DFT results

* cubic MoTc2Si in Fm-3m, #225: DFT (PBE) net spin moment 0.00 Bohr magnetons per atom
* triclinic NaAlB2O5 in P1, #1: r2SCAN+rVV10 static dielectric constant ε_0 6.7
* cubic PtCu3Be4 in Im-3m, #229: r2SCAN meta-GGA net spin moment 0.00 Bohr magnetons per atom
* trigonal Ge2BrCl3 in P3m1, #156: optB86b-vdW crystal density 3.40 g/cm³, E_hull (compound itself excluded from the hull) 15 meV/atom
* KCa4(BO3)3 in Amm2: r2SCAN meta-GGA static dielectric constant ε_0 25.0
* tetragonal Li2CaAu4 in I4/mmm, #139: r2SCAN meta-GGA ΔH_f -0.63 eV per atom
* cubic BaPtAl in P2_13, #198: r2SCAN, for the best-conducting or the mean polarisation lowest plasmon resonance energy (max-conductivity or avg. polarization) 10.12 eV
* NbPtSn in F-43m: r2SCAN, for the best-conducting or the mean polarisation lowest plasmon resonance energy (max-conductivity or avg. polarization) 14.67 eV
* cubic La3AsBr3 in Pm-3m, #221: r2SCAN+rVV10 crystal density 5.44 g/cm³, E_hull (compound itself excluded from the hull) 82 meV/atom, cohesive energy 4.74 eV per atom, DOS at E_F 0.50 per eV per atom
* tetragonal HfCu2Si2 in I4/mmm, #139: PBEsol, Reuss's bound at 300 K Reuss-averaged bulk modulus at 300 K (PBEsol) 153 GPa
* hexagonal La3TiSb5 in P6_3/mcm, #193: r2SCAN+rVV10 volume 27.6 A^3/atom
* cubic Y4PtTe3 in Pm-3m, #221: r2SCAN+rVV10 maximum magnetic moment on an individual atom 0.14 μB, magnetization 0.07 T, absolute value of the spin polarization at E_F 21 %, energy advantage of parallel spin alignment over the best alternative arrangement 11 meV per magnetic atom
* La2Ni3Bi4 in P4mm: r2SCAN+rVV10 net spin moment 0.00 Bohr magnetons per atom
* monoclinic PbGe3S4 in Pm, #6: vdW-DF-cx net spin moment 0.00 Bohr magnetons per atom
* tetragonal LaHg2Zn2 in I4/mmm, #139: DFT (PBEsol) net spin moment 0.00 Bohr magnetons per atom
* rhombohedral Al(H2PO2)3 in R-3, #148: r2SCAN meta-GGA crystal density 2.14 g/cm³, E_hull (compound itself excluded from the hull) 38 meV/atom, cohesive energy 4.26 eV per atom
* rhombohedral AgZnScSe3 in R3m, #160: r2SCAN meta-GGA ΔH_f -1.11 eV per atom
* orthorhombic gallium phosphate (GaPO4) in C222_1, #20: r2SCAN meta-GGA (remark: without LO-TO splitting) ω_max(Γ) 1181 cm⁻¹
* tetragonal NaIrB in P4/nmm, #129: r2SCAN meta-GGA volume 20.9 A^3/atom
* monoclinic SiBr2Cl4 in C2, #5: r2SCAN+rVV10 volume 32.2 A^3/atom
* orthorhombic AlSCl in Pmn2_1, #31: HSE06 hybrid DFT calculated minimum vertical gap between the valence and conduction bands 4.94 eV
* hexagonal Zr3Ta2Al3B in P6_3/mcm, #193: r2SCAN meta-GGA volume 17.5 A^3/atom
* tetragonal CdZnCl4 in I-4, #82: HSE06 hybrid DFT calculated E_gap 4.98 eV
* monoclinic Bi2Sn3Se6 in C2/m, #12: r2SCAN+rVV10 calculated minimum vertical gap between the valence and conduction bands 0.22 eV